First-principles data

## monoclinic TaNbTiSi6 (P2, #3)
PBE results
lattice parameter a: 4.775 Å
lattice constant b: 6.597 Å
cell length c: 4.789 Å

## orthorhombic TaMoS4 (Pmmn, #59)
PBE+D3(BJ) results
lattice parameter a: 3.234 Å
lattice constant b: 11.94 Å
cell length c: 5.606 Å
density ρ: 6.214 g/cm^3
average nearest-neighbour interatomic distance: 2.420 Å
average spacing between adjacent layers: 5.972 Å